Relaxed structures from a DFT study of interstitial Be at the Sb core of the 90° Shockley partial in GaSb (F-43m)

They can include metastable forms and reference structures, such as a clean host or a free molecule. Learned potentials proposed many of the starting structures, and made any amorphous part.

The defect in the dipole's cell (BeGa288Sb288), relaxed in r2SCAN:
577
Lattice="21.2393 -21.3152 0.0118 23.7565 21.3152 -0.032 0 0 17.3492" pbc="T T T"
Sb 22.141 -18.207 0.016
Ga 24.613 -17.308 0.011
Sb 24.5 -14.651 0.007
Sb 16.993 -14.639 0.008
Ga 19.5 -13.746 0.012
Ga 26.963 -13.714 0.001
Sb 11.884 -11.114 0.013
Sb 19.453 -11.085 0.007
Sb 26.925 -11.072 -0.001
Ga 21.962 -10.203 0.005
Sb 29.428 -7.556 -0.003
Sb 21.987 -7.544 0.006
Ga 16.98 -6.652 -0.001
Ga 24.493 -6.652 0.002
Ga 31.915 -6.684 0.018
Ga 9.306 -6.635 0.011
Sb 39.233 -4.122 -0.002
Sb 9.216 -3.968 0.015
Sb 24.606 -3.992 0.001
Sb 31.963 -4.032 0.018
Ga 4.157 -3.106 0.017
Ga 19.644 -3.112 0.002
Ga 27.115 -3.091 -0.004
Sb 19.989 -0.464 0.002
Ga 1.246 0.449 0.039
Sb 22.799 3.102 0.008
Sb 15.503 3.235 -0.002
Ga 25.307 4.015 0.019
Ga 40.936 4.021 0.023
Ga 17.978 4.057 0.001
Sb 33.107 6.565 -0.019
Sb 18.055 6.689 0.003
Sb 25.476 6.669 -0.002
Ga 35.633 7.505 -0.015
Ga 20.539 7.564 -0.004
Ga 27.997 7.559 0.003
Sb 20.57 10.21 0.001
Sb 28.052 10.217 -0.004
Ga 15.602 11.064 0.016
Ga 23.056 11.108 -0.01
Ga 30.579 11.081 0.002
Sb 23.025 13.763 -0.009
Sb 30.558 13.753 -0.01
Ga 18.063 14.559 -0.009
Ga 25.517 14.656 -0.013
Sb 25.418 17.312 -0.018
Ga 20.423 18.177 -0.009
Sb 3.785 -0.45 0.099
Ga 8.606 0.426 0.075
Sb 38.466 3.056 0.061
Sb 15.579 13.704 0.058
Ga 34.477 -3.303 0.232
Ga 14.939 0.674 0.341
Sb 35.02 -0.764 0.84
Ga 12.652 0.661 1.338
Sb 13.225 -3.869 2.001
Sb 37.677 -0.688 1.962
Sb 11.867 3.153 2.018
Sb 30.627 -11.094 2.144
Ga 13.174 -6.558 2.091
Ga 15.851 -3.05 2.142
Sb 31.103 -0.48 2.122
Ga 26.255 0.468 2.096
Sb 26.627 3.111 2.138
Ga 29.212 3.974 2.125
Ga 7.043 4.056 2.117
Ga 14.271 4.152 2.127
Sb 29.291 6.645 2.148
Sb 36.895 6.557 2.15
Ga 9.42 7.594 2.095
Sb 18.448 -18.195 2.208
Ga 20.926 -17.289 2.198
Sb 20.769 -14.639 2.177
Sb 28.196 -14.62 2.151
Ga 15.669 -13.802 2.176
Ga 23.26 -13.751 2.173
Sb 15.657 -11.113 2.168
Sb 23.21 -11.096 2.17
Ga 33.123 -10.278 2.159
Ga 10.625 -10.176 2.185
Ga 18.181 -10.211 2.179
Ga 25.698 -10.197 2.171
Sb 33.113 -7.652 2.166
Sb 10.636 -7.478 2.176
Sb 18.213 -7.538 2.185
Sb 25.718 -7.546 2.169
Ga 20.741 -6.659 2.177
Ga 28.211 -6.664 2.163
Sb 5.464 -3.976 2.192
Sb 20.86 -3.996 2.183
Sb 28.302 -4.007 2.164
Ga 38.026 -3.305 2.189
Ga 23.387 -3.093 2.168
Ga 30.796 -3.138 2.192
Ga 7.97 -3.028 2.228
Sb 16.4 -0.434 2.244
Sb 23.71 -0.442 2.153
Ga 18.888 0.445 2.204
Ga 5.099 0.455 2.249
Ga 42.542 0.467 2.156
Sb 4.614 3.099 2.166
Sb 19.117 3.102 2.177
Ga 36.956 3.848 2.167
Ga 21.607 4.003 2.178
Sb 21.747 6.657 2.167
Sb 14.342 6.762 2.166
Ga 31.85 7.476 2.173
Ga 16.834 7.57 2.168
Ga 24.244 7.566 2.165
Sb 16.846 10.203 2.182
Sb 24.296 10.224 2.164
Sb 31.873 10.178 2.164
Ga 19.326 11.084 2.17
Ga 26.801 11.12 2.162
Sb 19.295 13.726 2.176
Sb 26.788 13.78 2.159
Ga 21.767 14.635 2.162
Ga 29.3 14.674 2.161
Sb 21.667 17.285 2.158
Ga 24.135 18.193 2.151
Sb 23.798 20.85 2.166
Ga 35.598 -6.843 2.293
Sb 34.295 3.014 2.267
Sb 35.583 -4.223 2.41
Sb 7.687 -0.363 2.413
Ga 33.546 0.464 2.65
Sb 12.658 -0.386 3.866
Ga 12.076 -2.982 4.223
Ga 38.68 0.443 4.227
Ga 29.867 0.457 4.243
Ga 10.672 4.108 4.22
Sb 10.654 6.737 4.249
Sb 16.984 -14.656 4.34
Sb 24.496 -14.653 4.342
Ga 19.496 -13.763 4.342
Ga 26.97 -13.761 4.335
Sb 11.886 -11.117 4.349
Sb 19.454 -11.102 4.34
Sb 26.914 -11.116 4.335
Ga 14.398 -10.167 4.326
Ga 21.962 -10.215 4.339
Ga 29.393 -10.244 4.319
Sb 21.991 -7.556 4.338
Sb 29.384 -7.612 4.33
Sb 14.412 -7.472 4.3
Ga 31.883 -6.836 4.336
Ga 24.492 -6.654 4.335
Sb 31.882 -4.218 4.335
Sb 24.607 -3.998 4.331
Ga 4.128 -3.121 4.35
Ga 19.615 -3.087 4.348
Ga 27.11 -3.1 4.329
Sb 41.251 -0.468 4.26
Sb 27.377 -0.446 4.301
Ga 1.274 0.456 4.332
Sb 15.407 3.1 4.271
Sb 22.853 3.106 4.326
Sb 30.43 3.072 4.336
Sb 38.334 3.087 4.324
Sb 8.209 3.226 4.322
Ga 17.882 3.991 4.326
Ga 25.385 4.008 4.31
Ga 40.862 4.001 4.312
Sb 18.017 6.645 4.336
Sb 25.506 6.672 4.319
Ga 20.505 7.536 4.329
Ga 35.635 7.498 4.329
Ga 13.122 7.607 4.335
Ga 28.032 7.562 4.313
Sb 13.115 10.23 4.342
Sb 20.552 10.185 4.333
Sb 28.084 10.234 4.319
Ga 23.036 11.097 4.329
Ga 30.614 11.128 4.324
Sb 23.013 13.751 4.33
Sb 30.624 13.82 4.321
Ga 25.502 14.645 4.323
Sb 25.397 17.298 4.32
Ga 20.425 18.195 4.323
Sb 22.177 -18.204 4.353
Ga 24.642 -17.3 4.352
Ga 16.957 -6.611 4.351
Ga 9.39 -6.511 4.353
Sb 39.237 -4.087 4.383
Sb 17.042 -3.939 4.362
Sb 9.414 -3.8 4.357
Sb 3.778 -0.462 4.352
Sb 19.976 -0.44 4.423
Ga 15.138 0.426 4.388
Ga 22.524 0.455 4.36
Sb 33.094 6.587 4.394
Ga 15.62 11.022 4.373
Sb 15.613 13.644 4.424
Ga 18.062 14.584 4.358
Ga 33.065 3.893 4.466
Ga 34.295 -3.282 4.553
Ga 8.793 0.659 4.689
Sb 33.795 -0.687 5.095
Ga 11.072 0.649 5.695
Sb 31.139 -0.652 6.276
Sb 37.672 -0.51 6.449
Ga 42.522 0.453 6.426
Sb 11.812 3.14 6.371
Ga 9.432 7.58 6.439
Sb 18.415 -18.206 6.497
Ga 20.902 -17.305 6.507
Sb 20.757 -14.65 6.515
Sb 28.195 -14.61 6.52
Ga 23.251 -13.764 6.513
Ga 15.716 -13.748 6.508
Sb 15.68 -11.078 6.492
Sb 23.198 -11.108 6.511
Sb 30.634 -11.097 6.486
Ga 10.626 -10.179 6.519
Ga 18.202 -10.199 6.506
Ga 25.686 -10.214 6.501
Ga 33.117 -10.24 6.523
Sb 25.7 -7.565 6.506
Sb 33.108 -7.613 6.536
Sb 10.635 -7.483 6.52
Sb 18.231 -7.537 6.501
Ga 20.755 -6.658 6.505
Ga 28.192 -6.703 6.501
Ga 13.169 -6.562 6.49
Sb 28.252 -4.06 6.505
Sb 5.438 -4.01 6.508
Sb 20.875 -4.001 6.5
Sb 13.213 -3.871 6.478
Ga 30.739 -3.256 6.484
Ga 37.97 -3.174 6.52
Ga 7.931 -3.057 6.507
Ga 23.401 -3.1 6.502
Sb 23.744 -0.452 6.513
Ga 26.252 0.483 6.492
Sb 4.617 3.113 6.513
Sb 19.082 3.092 6.49
Sb 26.599 3.126 6.494
Ga 14.291 4.008 6.462
Ga 21.582 3.991 6.466
Ga 29.16 4.012 6.476
Ga 37.053 3.984 6.529
Ga 7.057 4.07 6.522
Sb 21.738 6.649 6.49
Sb 14.321 6.659 6.484
Sb 29.27 6.675 6.496
Sb 36.96 6.651 6.498
Ga 16.807 7.525 6.513
Ga 31.814 7.536 6.53
Ga 24.239 7.554 6.48
Sb 16.84 10.166 6.542
Sb 24.291 10.212 6.489
Sb 31.859 10.218 6.509
Ga 19.322 11.056 6.506
Ga 26.796 11.105 6.481
Sb 19.305 13.7 6.51
Sb 26.776 13.763 6.486
Ga 21.768 14.641 6.499
Ga 29.285 14.646 6.484
Sb 21.672 17.298 6.494
Ga 24.142 18.205 6.49
Sb 23.825 20.867 6.467
Ga 35.597 -6.799 6.586
Ga 15.802 -3.01 6.552
Sb 7.345 -0.441 6.613
Ga 4.87 0.45 6.559
Ga 18.651 0.449 6.575
Sb 35.571 -4.169 6.659
Sb 16.053 -0.35 6.735
Sb 34.518 3.07 6.68
Ga 35.247 0.501 6.961
Sb 11.075 -0.418 8.2
Sb 14.443 -7.525 8.637
Ga 11.712 -3.012 8.551
Sb 27.536 -0.454 8.602
Sb 41.412 -0.473 8.63
Ga 38.934 0.426 8.552
Ga 22.492 0.451 8.645
Ga 30.12 0.46 8.563
Sb 22.773 3.101 8.637
Sb 30.429 3.103 8.645
Sb 38.452 3.058 8.626
Ga 25.269 4.021 8.605
Ga 40.925 4.024 8.64
Ga 10.687 4.091 8.559
Sb 10.648 6.719 8.608
Ga 13.129 7.566 8.649
Ga 27.988 7.571 8.648
Sb 22.146 -18.207 8.685
Ga 24.617 -17.307 8.684
Sb 16.995 -14.637 8.681
Sb 24.501 -14.65 8.681
Ga 19.502 -13.745 8.686
Ga 26.965 -13.713 8.676
Sb 11.883 -11.106 8.694
Sb 19.454 -11.085 8.683
Sb 26.927 -11.071 8.673
Ga 14.408 -10.202 8.666
Ga 21.962 -10.203 8.68
Ga 29.417 -10.199 8.654
Sb 29.431 -7.553 8.671
Sb 21.987 -7.544 8.682
Ga 16.98 -6.652 8.672
Ga 24.494 -6.653 8.678
Ga 31.919 -6.68 8.696
Ga 9.307 -6.633 8.691
Sb 39.219 -4.098 8.665
Sb 9.217 -3.967 8.693
Sb 17.095 -3.991 8.666
Sb 24.605 -3.993 8.678
Sb 31.966 -4.026 8.699
Ga 4.159 -3.106 8.691
Ga 19.642 -3.113 8.67
Ga 27.115 -3.095 8.671
Sb 19.985 -0.465 8.667
Ga 1.248 0.449 8.713
Sb 8.275 3.107 8.66
Sb 15.503 3.234 8.671
Ga 17.978 4.055 8.671
Sb 33.096 6.613 8.701
Sb 18.056 6.687 8.679
Sb 25.469 6.673 8.652
Ga 35.638 7.515 8.667
Ga 20.539 7.562 8.666
Sb 13.123 10.195 8.661
Sb 20.572 10.207 8.676
Sb 28.047 10.227 8.656
Ga 15.606 11.058 8.706
Ga 23.057 11.108 8.663
Ga 30.573 11.092 8.677
Sb 23.027 13.763 8.666
Sb 30.556 13.761 8.665
Ga 18.058 14.577 8.666
Ga 25.519 14.656 8.66
Sb 25.42 17.312 8.657
Ga 20.418 18.179 8.662
Sb 3.787 -0.45 8.775
Ga 8.607 0.427 8.752
Ga 33.046 3.922 8.806
Sb 15.583 13.697 8.753
Ga 34.473 -3.253 8.874
Ga 14.938 0.674 9.015
Sb 35.02 -0.678 9.382
Ga 12.653 0.661 10.015
Sb 37.653 -0.639 10.61
Sb 13.224 -3.873 10.676
Sb 11.873 3.153 10.697
Ga 28.963 4.019 10.698
Sb 18.431 -18.192 10.847
Sb 20.77 -14.639 10.849
Sb 28.197 -14.616 10.827
Ga 23.261 -13.75 10.846
Sb 15.659 -11.111 10.844
Sb 23.212 -11.095 10.844
Sb 30.631 -11.086 10.82
Ga 33.127 -10.267 10.838
Ga 25.7 -10.194 10.845
Sb 33.115 -7.636 10.847
Sb 25.721 -7.543 10.845
Ga 28.215 -6.658 10.837
Ga 13.17 -6.563 10.769
Sb 28.305 -4 10.842
Ga 15.849 -3.054 10.815
Ga 23.373 -3.1 10.839
Sb 23.685 -0.452 10.817
Sb 31.093 -0.453 10.837
Ga 26.226 0.448 10.757
Ga 42.533 0.471 10.819
Sb 4.609 3.1 10.844
Sb 19.122 3.097 10.843
Sb 26.466 3.103 10.756
Ga 37.082 3.86 10.769
Ga 21.611 3.999 10.834
Ga 7.04 4.059 10.795
Ga 14.279 4.15 10.806
Sb 36.913 6.557 10.818
Sb 21.747 6.653 10.836
Sb 29.244 6.668 10.805
Sb 14.346 6.76 10.842
Ga 9.421 7.6 10.771
Ga 16.839 7.565 10.848
Ga 24.242 7.562 10.83
Sb 24.297 10.22 10.835
Sb 31.855 10.191 10.844
Ga 19.329 11.084 10.843
Ga 26.801 11.118 10.832
Sb 19.296 13.729 10.844
Sb 26.788 13.779 10.833
Ga 21.769 14.635 10.836
Ga 29.298 14.676 10.838
Sb 21.665 17.287 10.829
Ga 24.133 18.194 10.823
Sb 23.791 20.852 10.836
Ga 20.913 -17.29 10.855
Ga 15.679 -13.794 10.853
Ga 10.619 -10.188 10.871
Ga 18.182 -10.209 10.854
Sb 10.634 -7.486 10.855
Sb 18.209 -7.538 10.86
Ga 20.736 -6.662 10.851
Sb 5.463 -3.974 10.869
Sb 20.849 -4 10.855
Ga 38.016 -3.259 10.851
Ga 30.799 -3.122 10.872
Ga 7.97 -3.027 10.905
Sb 16.399 -0.437 10.915
Ga 18.888 0.441 10.873
Ga 5.098 0.456 10.925
Ga 31.809 7.498 10.873
Sb 16.851 10.199 10.866
Ga 35.59 -6.794 10.966
Sb 34.48 3.052 10.983
Sb 35.566 -4.155 11.071
Sb 7.686 -0.362 11.09
Ga 33.553 0.512 11.226
Sb 12.662 -0.387 12.542
Ga 12.077 -2.984 12.899
Sb 41.249 -0.465 12.927
Ga 29.783 0.482 12.924
Ga 38.678 0.458 12.898
Sb 15.422 3.098 12.949
Sb 29.977 3.127 12.933
Ga 10.673 4.11 12.895
Sb 10.656 6.74 12.924
Sb 22.154 -18.201 13.025
Ga 24.625 -17.299 13.025
Sb 16.993 -14.657 13.013
Sb 24.496 -14.649 13.017
Ga 19.5 -13.761 13.016
Ga 26.972 -13.754 13.01
Sb 11.862 -11.179 13.025
Sb 19.455 -11.102 13.014
Sb 26.92 -11.106 13.009
Ga 14.375 -10.195 13.002
Ga 21.962 -10.217 13.013
Ga 29.4 -10.227 12.994
Sb 21.986 -7.56 13.012
Sb 29.397 -7.589 13.006
Sb 14.4 -7.493 12.975
Ga 31.897 -6.799 13.016
Ga 24.486 -6.661 13.01
Ga 16.946 -6.623 13.026
Ga 9.389 -6.513 13.03
Sb 31.901 -4.167 13.019
Sb 39.235 -4.08 13.037
Sb 24.588 -4.008 13.005
Sb 17.033 -3.948 13.037
Sb 9.415 -3.801 13.033
Ga 4.124 -3.12 13.025
Ga 19.606 -3.094 13.022
Ga 27.086 -3.116 13.003
Sb 3.77 -0.46 13.026
Sb 27.327 -0.47 12.968
Ga 22.511 0.448 13.032
Ga 1.265 0.46 13.005
Sb 22.823 3.1 13.003
Sb 38.383 3.099 12.984
Sb 8.209 3.228 12.998
Ga 17.904 3.984 13.006
Ga 25.339 4.008 12.989
Ga 40.893 3.998 12.976
Sb 33.013 6.484 13.049
Sb 18.025 6.638 13.013
Sb 25.489 6.67 12.994
Ga 35.589 7.407 13.001
Ga 20.513 7.53 13.005
Ga 13.126 7.608 13.009
Ga 28.008 7.566 12.99
Sb 13.118 10.232 13.015
Sb 20.557 10.181 13.006
Sb 28.077 10.237 12.995
Ga 15.617 11.042 13.044
Ga 23.042 11.091 13.005
Ga 30.605 11.135 13.006
Sb 23.014 13.746 13.004
Sb 30.62 13.823 13
Ga 18.062 14.591 13.021
Ga 25.503 14.641 12.999
Sb 25.395 17.296 12.994
Ga 20.425 18.199 12.993
Sb 19.965 -0.446 13.096
Ga 15.143 0.424 13.064
Ga 32.525 3.809 13.118
Sb 15.605 13.671 13.091
Ga 34.295 -3.166 13.211
Be 34.008 2.201 13.241
Ga 8.794 0.66 13.364
Sb 33.791 -0.506 13.862
Ga 11.074 0.649 14.368
Sb 31.096 -0.601 14.957
Sb 11.816 3.14 15.043
Sb 37.742 -0.551 15.133
Ga 42.514 0.455 15.103
Ga 14.297 4.007 15.134
Ga 9.431 7.584 15.112
Sb 23.819 20.868 15.141
Sb 18.397 -18.205 15.193
Ga 20.888 -17.307 15.192
Sb 20.756 -14.651 15.191
Sb 28.195 -14.608 15.194
Ga 23.25 -13.764 15.188
Ga 15.724 -13.743 15.177
Sb 15.683 -11.077 15.165
Sb 23.199 -11.107 15.185
Sb 30.635 -11.092 15.159
Ga 10.619 -10.197 15.187
Ga 18.203 -10.198 15.18
Ga 25.688 -10.211 15.176
Ga 33.119 -10.235 15.194
Sb 25.702 -7.562 15.18
Sb 33.111 -7.605 15.208
Sb 10.633 -7.496 15.191
Sb 18.229 -7.538 15.176
Ga 35.588 -6.754 15.247
Ga 20.752 -6.66 15.179
Ga 28.195 -6.694 15.177
Ga 13.165 -6.569 15.164
Sb 5.435 -4.01 15.183
Sb 20.866 -4.004 15.176
Sb 28.255 -4.049 15.178
Sb 13.212 -3.876 15.153
Ga 30.739 -3.216 15.159
Ga 38.003 -3.2 15.201
Ga 7.929 -3.057 15.18
Ga 23.39 -3.104 15.178
Ga 15.802 -3.013 15.229
Sb 23.721 -0.458 15.191
Ga 4.866 0.451 15.232
Ga 26.223 0.467 15.168
Sb 4.608 3.114 15.184
Sb 19.098 3.088 15.181
Sb 26.505 3.116 15.2
Ga 21.603 3.986 15.172
Ga 29.009 4.035 15.205
Ga 37.24 4 15.248
Ga 7.05 4.071 15.193
Sb 21.741 6.646 15.174
Sb 36.975 6.645 15.174
Sb 14.324 6.658 15.156
Sb 29.241 6.683 15.178
Ga 16.809 7.528 15.183
Ga 24.242 7.546 15.168
Ga 31.8 7.514 15.187
Sb 16.84 10.17 15.207
Sb 24.293 10.205 15.171
Sb 31.853 10.199 15.178
Ga 19.324 11.056 15.176
Ga 26.798 11.097 15.166
Sb 19.305 13.7 15.176
Sb 26.775 13.757 15.165
Ga 21.768 14.64 15.171
Ga 29.282 14.646 15.163
Sb 21.669 17.298 15.166
Ga 24.14 18.206 15.163
Sb 35.566 -4.11 15.318
Sb 7.343 -0.44 15.285
Ga 18.655 0.446 15.256
Sb 16.055 -0.352 15.413
Sb 34.841 2.92 15.384
Ga 35.386 0.407 15.842
Sb 11.075 -0.419 16.872
Ga 11.711 -3.013 17.223
Ga 30.091 0.475 17.236
Ga 10.685 4.091 17.227
Ga 14.407 -10.205 17.339
Ga 29.415 -10.201 17.329
Sb 14.444 -7.527 17.311
Sb 17.096 -3.991 17.344
Sb 41.423 -0.475 17.317
Sb 27.521 -0.449 17.276
Ga 38.944 0.421 17.262
Ga 22.498 0.453 17.336
Sb 8.273 3.106 17.329
Sb 30.462 3.105 17.252
Ga 33.121 3.855 17.312
Sb 10.647 6.719 17.279
Ga 13.128 7.564 17.319
Sb 13.122 10.193 17.33
